Simulation summary

- melt-quenched amorphous InGaZnO<sub>4</sub> (quench rate 3 K/ps), Zn atom (bonded to 5 O; 3.27 Å from the defect) at an O vacancy (charge 0; the missing O was bonded to 1 In, 1 Ga and 1 Zn; nearest metals In at 1.7 Å, Zn at 2.0 Å, Ga at 2.1 Å, Zn at 2.8 Å and Ga at 3.1 Å): LAK on r2SCAN geometries (remark: such values missed their lab check; a learned potential made the glass; it may ionize in a larger cell; the sign means little, as η is near 1) ⁶⁷Zn quadrupole coupling C_Q (eQV_zz/h) 24.3 MHz
- amorphous multicomponent oxide with In, Ga and Zn cations in a mole ratio of 1:1:2, Zn atom (bonded to 4 O; 3.95 Å from the defect) at an O vacancy (charge 0; the missing O was bonded to 3 In and 1 Zn; nearest metals In at 1.8 Å, Zn at 1.8 Å, In at 2.2 Å, In at 2.9 Å and Zn at 3.7 Å): DFT (r2SCAN) (remark: such values missed their lab check; a learned potential made the glass) ⁶⁷Zn quadrupole coupling C_Q (eQV_zz/h) 21.3 MHz, quadrupole asymmetry parameter η 0.79
- amorphous multicomponent oxide with In, Ga and Zn cations in a mole ratio of 3:1:2, Zn atom (bonded to 4 O; 2.68 Å from the defect) at an O vacancy (charge +2; the missing O was bonded to 1 In, 1 Ga and 2 Zn; nearest metals Zn at 2.3 Å, In at 2.7 Å, Zn at 2.7 Å, Ga at 2.9 Å and Ga at 3.3 Å): HSE06 on r2SCAN geometries (remark: such values missed their lab check; a learned potential made the glass; the sign means little, as η is near 1) ⁶⁷Zn quadrupole coupling C_Q (eQV_zz/h) -25.1 MHz
- amorphous InZnO_x (In/Zn = 1/1), Zn atom (bonded to 4 O; 3.21 Å from the defect) at interstitial H (charge -1; as H on metal; nearest metals Zn at 1.8 Å, In at 1.9 Å, Zn at 2.0 Å, Zn at 3.0 Å and In at 3.1 Å): LAK on r2SCAN geometries (remark: such values missed their lab check; a learned potential made the glass; it may ionize in a larger cell; usually not the lowest form at this charge; the sign means little, as η is near 1) ⁶⁷Zn quadrupole coupling C_Q (eQV_zz/h) 14.9 MHz
- amorphous multicomponent oxide with In, Ga and Zn cations in a mole ratio of 1:1:4, Zn atom (bonded to 4 O at 1.91 to 2.04 Å) (the higher in coupling of 2 such), pristine structure from quench run 3: LAK on r2SCAN geometries (remark: such values missed their lab check; a learned potential made the glass) ⁶⁷Zn quadrupole coupling C_Q (eQV_zz/h) 19.9 MHz
- amorphous multicomponent oxide with In, Ga and Zn cations in a mole ratio of 5:1:6, Zn atom (bonded to 4 O; 3.70 Å from the defect) at an O vacancy holding one H (charge -1; as H on metal; the missing O was bonded to 1 In and 3 Zn; nearest metals Zn at 1.6 Å, Zn at 1.8 Å, In at 2.0 Å, Zn at 2.2 Å and Zn at 3.1 Å): LAK on r2SCAN geometries (remark: such values missed their lab check; a learned potential made the glass; it may ionize in a larger cell; metals trap two of the electrons, and in HSE06 such forms are almost never as stable as charge +1; the sign means little, as η is near 1) ⁶⁷Zn quadrupole coupling C_Q (eQV_zz/h) -18.7 MHz
- amorphous In-Ga-Zn oxide (In:Ga:Zn = 2:2:1), Zn atom (bonded to 5 O at 1.97 to 2.19 Å), defect-free, quenched sample 6: HSE06 on r2SCAN geometries (remark: such values missed their lab check; a learned potential made the glass) ⁶⁷Zn quadrupole coupling C_Q (eQV_zz/h) -9.9 MHz
- amorphous multicomponent oxide with In, Ga and Zn cations in a mole ratio of 1:3:6, Zn atom (bonded to 5 O; 3.84 Å from the defect) at an O vacancy (charge 0; the missing O was bonded to 4 Zn; nearest metals Zn at 1.6 Å, Zn at 1.7 Å, Zn at 1.8 Å, Zn at 1.9 Å and Zn at 2.7 Å): DFT (r2SCAN) (remark: such values missed their lab check; a learned potential made the glass) ⁶⁷Zn quadrupole coupling C_Q (eQV_zz/h) -22.8 MHz, quadrupole asymmetry parameter η 0.10
- amorphous InZnO_x (In/Zn = 1/3), Zn atom (bonded to 4 O at 1.93 to 2.06 Å), pristine structure from quench run 2: HSE06 on r2SCAN geometries (remark: such values missed their lab check; a learned potential made the glass) ⁶⁷Zn quadrupole coupling C_Q (eQV_zz/h) 12.9 MHz
- amorphous InZnO_x (In/Zn = 1/2), Zn atom (bonded to 4 O; 3.66 Å from the defect) at an O vacancy holding one H (charge +1; as H on metal; the missing O was bonded to 1 In and 2 Zn; nearest metals Zn at 1.9 Å, In at 2.0 Å, Zn at 2.0 Å, In at 3.2 Å and Zn at 3.3 Å): HSE06 on r2SCAN geometries (remark: such values missed their lab check; a learned potential made the glass) ⁶⁷Zn quadrupole coupling C_Q (eQV_zz/h) 31.2 MHz
- amorphous In-Zn oxide (In:Zn = 5:1), Zn atom (bonded to 5 O; 2.90 Å from the defect) at interstitial H (charge -1; as H on metal; nearest metals In at 1.9 Å, In at 1.9 Å, Zn at 2.8 Å, Zn at 2.9 Å and In at 3.1 Å): LAK on r2SCAN geometries (remark: such values missed their lab check; a learned potential made the glass; usually not the lowest form at this charge; includes a lasting rearrangement of the glass) ⁶⁷Zn quadrupole coupling C_Q (eQV_zz/h) -21.5 MHz
- amorphous In-Ga-Zn oxide (In:Ga:Zn = 1:3:2), Zn atom (bonded to 4 O; 3.59 Å from the defect) at an O vacancy holding one H (charge -1; as H on metal; the missing O was bonded to 3 Ga; nearest metals Ga at 1.6 Å, Ga at 1.8 Å, Ga at 2.1 Å, Ga at 3.4 Å and Ga at 3.6 Å): LAK on r2SCAN geometries (remark: such values missed their lab check; a learned potential made the glass; metals trap two of the electrons, and in HSE06 such forms are almost never as stable as charge +1; the sign means little, as η is near 1) ⁶⁷Zn quadrupole coupling C_Q (eQV_zz/h) -26.7 MHz
- amorphous GaZnO_x (Ga/Zn = 5/1), Zn atom (bonded to 4 O; 2.48 Å from the defect) at an O vacancy holding two H (charge +2; as one H on metal and a hydroxyl; the missing O was bonded to 2 Ga and 2 Zn; nearest metals Ga at 1.8 Å, Zn at 2.2 Å, Ga at 2.3 Å, Zn at 2.5 Å and Ga at 3.2 Å): DFT (r2SCAN) (remark: such values missed their lab check; a learned potential made the glass) ⁶⁷Zn quadrupole coupling C_Q (eQV_zz/h) -17.0 MHz, quadrupole asymmetry parameter η 0.79
- amorphous multicomponent oxide with In, Ga and Zn cations in a mole ratio of 2:1:2, Zn atom (bonded to 3 O; 2.88 Å from the defect) at an O vacancy (charge 0; the missing O was bonded to 1 In, 1 Ga and 1 Zn; nearest metals Zn at 1.7 Å, In at 1.8 Å, Ga at 2.4 Å, Zn at 2.9 Å and In at 3.2 Å): LAK on r2SCAN geometries (remark: such values missed their lab check; a learned potential made the glass) ⁶⁷Zn quadrupole coupling C_Q (eQV_zz/h) 49.9 MHz
- amorphous multicomponent oxide with In, Ga and Zn cations in a mole ratio of 5:1:3, Zn atom (bonded to 5 O; 3.06 Å from the defect) at interstitial H (charge -1; as H on metal; nearest metals In at 1.9 Å, In at 2.1 Å, Ga at 2.2 Å, Zn at 3.0 Å and Zn at 3.1 Å): HSE06 on r2SCAN geometries (remark: such values missed their lab check; a learned potential made the glass; usually not the lowest form at this charge) ⁶⁷Zn quadrupole coupling C_Q (eQV_zz/h) 12.8 MHz
- amorphous multicomponent oxide with In, Ga and Zn cations in a mole ratio of 2:1:1, Zn atom (bonded to 4 O; to 5 O without the defect; 2.02 Å from the defect) at an O vacancy (charge 0; the missing O was bonded to 1 In, 1 Ga and 1 Zn; nearest metals Ga at 1.4 Å, In at 1.8 Å, Zn at 2.0 Å, In at 3.6 Å and In at 3.8 Å): HSE06 on r2SCAN geometries (remark: such values missed their lab check; a learned potential made the glass; the sign means little, as η is near 1) ⁶⁷Zn quadrupole coupling C_Q (eQV_zz/h) -17.5 MHz
- amorphous In-Ga-Zn oxide (In:Ga:Zn = 1:2:1), Zn atom (bonded to 5 O; 3.06 Å from the defect) at interstitial H (charge -1; as H on metal; nearest metals Zn at 1.7 Å, Ga at 1.9 Å, Ga at 2.5 Å, Ga at 2.8 Å and Zn at 3.1 Å): LAK on r2SCAN geometries (remark: such values missed their lab check; a learned potential made the glass; usually not the lowest form at this charge; includes a lasting rearrangement of the glass) ⁶⁷Zn quadrupole coupling C_Q (eQV_zz/h) -19.0 MHz
- amorphous multicomponent oxide with In, Ga and Zn cations in a mole ratio of 2:1:3, Zn atom (bonded to 4 O; 2.83 Å from the defect) at interstitial H (charge -1; as H on metal; nearest metals Zn at 1.6 Å, Zn at 1.9 Å, Zn at 2.8 Å, Zn at 3.0 Å and In at 3.1 Å): LAK on r2SCAN geometries (remark: such values missed their lab check; a learned potential made the glass; the structure isn't a minimum in HSE06; usually not the lowest form at this charge) ⁶⁷Zn quadrupole coupling C_Q (eQV_zz/h) 25.9 MHz
- amorphous Ga-Zn oxide (Ga:Zn = 1:1), Zn atom (bonded to 4 O; 3.09 Å from the defect) at an O vacancy holding two H (charge 0; as two H on metals; the missing O was bonded to 2 Ga and 2 Zn; nearest metals Ga at 1.9 Å, Zn at 2.3 Å, Zn at 2.7 Å, Zn at 3.0 Å and Ga at 3.0 Å): LAK on r2SCAN geometries (remark: such values missed their lab check; a learned potential made the glass) ⁶⁷Zn quadrupole coupling C_Q (eQV_zz/h) 15.7 MHz
- amorphous In-Zn oxide (In:Zn = 1:5), Zn atom (bonded to 4 O; 2.54 Å from the defect) at interstitial H (charge -1; as a hydroxyl; nearest metals Zn at 2.3 Å, Zn at 2.4 Å, Zn at 2.4 Å, Zn at 2.5 Å and In at 2.8 Å): DFT (r2SCAN) (remark: such values missed their lab check; a learned potential made the glass; it may ionize in a larger cell; metals trap two of the electrons, and in HSE06 such forms are almost never as stable as charge +1; the sign means little, as η is near 1) ⁶⁷Zn quadrupole coupling C_Q (eQV_zz/h) -17.8 MHz, quadrupole asymmetry parameter η 0.97
- amorphous Ga-Zn oxide (Ga:Zn = 1:2), Zn atom (bonded to 4 O; 2.98 Å from the defect) at an O vacancy holding one H (charge +1; as H on metal; the missing O was bonded to 4 Zn; nearest metals Zn at 1.8 Å, Zn at 2.0 Å, Zn at 2.5 Å, Zn at 3.0 Å and Ga at 3.0 Å): DFT (r2SCAN) (remark: such values missed their lab check; a learned potential made the glass) ⁶⁷Zn quadrupole coupling C_Q (eQV_zz/h) 22.5 MHz, quadrupole asymmetry parameter η 0.85